DFT results

When a surface Pt atom (bonded to 9 Pt, and to C of the adsorbate; 0.2 Å above the adsorbate-free surface's top heavy atom; one of 2 alike) beside reacted GaEt3 (split into C2H5Ga (on Pt) and 2 × C2H5 (on Pt)) on pristine Pt(111) (at a coverage of 0.94/nm²) is calculated with r²SCAN ΔSCF on r²SCAN+rVV10 geometries (remark: its lab check passed, but had no case like this; other products may be lower), the Pt 4f7/2 binding energy (referenced to the Fermi level, calibrated to one measured line) is 71.52 eV, the Pt 4f7/2 binding energy shift relative to the substrate peak is 0.46 eV, the initial-state contribution to the Pt 4f7/2 core-level shift relative to the substrate peak is -0.02 eV and the relaxation contribution to the Pt 4f7/2 chemical shift with respect to the substrate peak is 0.48 eV.